crystal & system & method & min. d(P–Co), adsorbate P to surface Co [Å] \\
\hline
PH3 adsorbed on bare CoSi2(111), ending in a Si-Co-Si trilayer & coverage 0.91 per nm², intact & RPBE & 2.19 \\